Simulation summary

Sr$_6$Ir(CN$_2$)$_2$N$_3$ (P2$_1$2$_1$2, orthorhombic)
functional: DFT-r2SCAN
Pugh's ratio B/G: 2.19
speed of sound (longitudinal): 4.56 km s⁻¹
shear wave velocity: 2.43 km s⁻¹
Debye sound velocity v$_D$: 2.71 km s⁻¹
Debye characteristic temperature: 311 K
minimum phonon thermal conductivity: 0.77 W/m·K

VMoTe$_4$ (P$\bar{6}$m2, hexagonal)
functional: r2SCAN+rVV10
vanadium electric field gradient (V$_{zz}$): -4.90 ×10²¹ V/m²
EFG asymmetry (V): 0.00
magnitude of the V quadrupole coupling constant: 6.16 MHz
highest nuclear quadrupole resonance frequency of vanadium: 1.32 MHz
molybdenum electric field gradient (V$_{zz}$): -7.61 ×10²¹ V/m²
EFG asymmetry (Mo): 0.00

Li2AgBiCl6 (R3)
functional: DFT-r2SCAN
electron effective mass: 0.94 m_0

Ni2RhInB (P4/mmm, no. 123)
functional: DFT-r2SCAN
nickel electric field gradient (V$_{zz}$): -1.21 ×10²¹ V/m²
EFG asymmetry (Ni): 0.76
magnitude of the Ni quadrupole coupling constant: 4.73 MHz
highest nuclear quadrupole resonance frequency of nickel: 2.58 MHz
rhodium electric field gradient (V$_{zz}$): -2.29 ×10²¹ V/m²
EFG asymmetry (Rh): 0.00